Task: estimate the r²SCAN result for tetragonal Al₃Nb(100) (space group I4/mmm, #139) (D022 structure, 15.3 Å slab, relaxed in the 1×1 cell, cut between atomic planes 1.92 Å apart, with Nb and Al outermost on both sides).
Answer: WF 4.36 eV

Task: estimate the HSE06 result for F_O in a-InGaZnO₄ (cooling rate 3 K/ps) (at an O site originally bonded to Ga at 1.84 Å, Ga at 1.86 Å, In at 2.20 Å, Fermi level at the conduction band minimum, against ½F2 and ½O2) (remark: a learned potential made the glass; not checked against measurements; one site in one model).
Answer: energy of formation for charge state +1 0.12 eV and energy of formation for charge state -1 1.31 eV

Q: What does r²SCAN give for an ordered alloy with Ge on 1 of 2 Si sites in Si (space group Fd-3m) (neutral SiGe cell of symmetry F-43m, in tension along [111], other stresses relaxed)?
A: The ΔV/V_0 at 1% tensile strain is 0.7 %, the ΔV/V_0 at 2.5% tensile strain is 1.8 %, the ΔV/V_0 at 5% tensile strain is 3.7 %, the ΔV/V_0 at 7.5% tensile strain is 5.7 %, the ΔV/V_0 at 10% tensile strain is 7.9 % and the ΔV/V_0 at 12.5% tensile strain is 10.1 %.

Q: What does rev-vdW-DF2 give for CH₃ on Ru(0001) precovered with 1.3 ethylbenzene molecules per nm² (1.59 nm² cell, PhEt: ethylbenzene)?
A: The adsorbate net charge from Bader charge analysis is -0.33 e, the change in surface work function after adsorption is -0.14 eV and the top harmonic vibrational frequency of the adsorbed species is 2779 cm^-1.

Q: What does r2SCAN on r2SCAN+rVV10 geometries give for a surface Mo atom (bonded to 10 Mo, and to F of the adsorbate; level with the adsorbate-free surface's top heavy atom; one of 3 alike) beside reacted CF2 (split into CF (on Mo) and F (on Mo)) on bare Mo(110) slab (coverage 0.89 per nm²) (remark: other products may be lower)?
A: The ground-state QTAIM charge of Mo is 0.12 e, the Mo Bader charge (core-hole state, incl. hole charge) is -0.29 e and the spread of initial-state Mo 3d5/2 binding-energy shifts over like sites (maximum minus minimum) is 0.12 eV.

Q: What does PBEsol ΔSCF on HSE06 geometries give for an O atom (bonded to 2 Ga at 1.81 to 1.82 Å with an angle of 112°; 1.8 Å from the defect's centre; 3.9 Å into the amorphous InGaZnO4 from the interface) at a Ga vacancy with added H (charge +1; spin moment 1 μB; 2.8 Å into the amorphous InGaZnO4 from the interface) in a stack of amorphous SiO2 on amorphous InGaZnO4 (remark: atoms' shifts narrowly missed their lab check; one small model of the interface; the mean of any spin-split line; includes a wider rearrangement of the stack)?
A: The XPS binding-energy shift of O 1s from the same atom's defect-free value is -1.11 eV.

Q: What does r2SCAN+rVV10 give for the reaction SiMe3(NMe2) → C5H14NSi* + H* (by C-H scission, on the surface's metal atoms; SiMe3(NMe2) = (dimethylamino)trimethylsilane) on bare TiN(100) surface (1.16 nm² cell) (remark: not checked against measurements)?
A: The ΔE_rxn (separated reactants → adsorbed products) is -1.00 eV.

Task: estimate the transition-state theory with Eckart tunneling on ωB97M-V//ωB97X-D3(BJ) result for the gas-phase protolysis SiH3N(CH3)2 + HCOOH → SiH2(N(CH3)2)(OCHO) + H2 (remark: this method missed its lab check on rates).
Answer: high-pressure-limit log₁₀(reaction efficiency per collision) at 100 °C -17.8, high-pressure-limit log₁₀(reaction efficiency per collision) at 200 °C -15.4, high-pressure-limit log₁₀(reaction efficiency per collision) at 300 °C -13.7 and high-pressure-limit log₁₀(reaction efficiency per collision) at 400 °C -12.5

Q: What does PBEsol on r2SCAN geometries give for a Pt_{Co} center in cubic CoSi₂ (space group Fm3̄m, #225) (rich limits set by the pure elements or spontaneous vacancies, ignoring other compounds) (remark: not checked against measurements)?
A: The defect formation energy of dissolved Pt, Co-rich chemical potentials, bulk Pt reference is 0.18 eV and the defect formation energy of dissolved Pt, Si-rich chemical potentials, bulk Pt reference is -1.55 eV.

Task: estimate the r²SCAN result for diffusion of Si along the fcc Cu Σ5 (310)[001] symmetric tilt GB (remark: this method missed its lab check).
Answer: sum of migration energy along [001] and any defect formation energy 0.68 eV, sum of migration energy along [13̄0] and any defect formation energy 1.23 eV, activation energy difference relative to bulk diffusion, along the easiest direction -1.14 eV and Q_gb − Q_v + E_seg (minimum over directions, E_seg < 0 for segregation) -1.48 eV

Task: estimate the scalar-relativistic r2SCAN result for a pair of neutral Ag and W atoms in vacuum (lowest electronic state found, spin-unrestricted).
Answer: number of spin-up minus spin-down electrons with the atoms 1.8 Å apart 5, number of spin-up minus spin-down electrons with the atoms 2 Å apart 5, number of spin-up minus spin-down electrons with the atoms 2.2 Å apart 5 and number of spin-up minus spin-down electrons with the atoms 2.4 Å apart 5

Task: estimate the r²SCAN result for La,Si-codoped polar orthorhombic (Pca2_1) Hf₀.₅Zr₀.₅O₂ with La on 6.25% and Si on 3.12% of the cation sites and compensating vacancies on 1.56% of the O sites (stress-free, one quasi-random Zr15Hf14La2SiO63 cell) (remark: not checked against measurements).
Answer: a-axis length 5.290 Å, b lattice parameter 5.087 Å and c 5.146 Å

Q: What does ωB97M-V//ωB97X-D3(BJ) give for gaseous ZrCp2 (name: bis(cyclopentadienyl)zirconium)?
A: The multiplicity of the electronic ground state is 3.

Task: estimate the TASK on r2SCAN+rVV10 geometries result for a polar tetragonal (P4mm) KNbO₃(001) slab between the (001) faces of two short-circuited gold electrodes (17 cation planes thick, ending in KO, fcc Au strained to fit the film, abrupt single-domain model) (remark: the same calculation in HSE06 missed its lab check; a band edge is near the Fermi level in r2SCAN+rVV10, so carriers may spill into the film).
Answer: Φ_n (P pointing away from the interface) 2.23 eV, electron Schottky barrier height with polarization pointing toward the interface 1.78 eV, E_F − E_V at the interface that the polarisation points away from 0.21 eV and hole barrier height for polarization directed toward the interface 0.66 eV

Task: estimate the a collision-limit estimate on ωB97M(2)//PBE0-D3(BJ) result for the gas-phase reaction TiEtCl3 → TiCl3 + Et (remark: not checked against measurements).
Answer: log10 of the upper limit to the high-pressure-limit rate constant (s⁻¹) at 200 °C -4.4, log10 of the upper limit to the high-pressure-limit rate constant (s⁻¹) at 300 °C -0.3 and log10 of the upper limit to the high-pressure-limit rate constant (s⁻¹) at 400 °C 2.5

Task: estimate the r2SCAN on rescaled PBEsol geometries result for a freestanding 0.23-nm-thick (111)-oriented thin film of cubic Pt (space group Fm3̄m, #225) (1 atomic layer) (remark: this method missed its lab check on elements' work functions).
Answer: work function 6.79 eV